| formula | space group | system | functional | remark | result |
|---|---|---|---|---|---|
| rhombohedral ScTi₂VO₆ | R3 | Tiᵢ× defect, supercell size: 40 atoms | r²SCAN | doubtful: the cells may be in different spin or electronic states, so their differences needn't come from the stated change | spin polarization around the Fermi energy -66.22 %; net spin magnetisation per cell 4.003 μB |
| Ti4TaNb3C8 | C2/m | neutral Nb vacancy (site 1 of 2), 48-atom cell | r2SCAN-L | - | near-Fermi-level density of states (DOS, window half-width ≈ 0.4 eV) 0.249 states/eV per atom |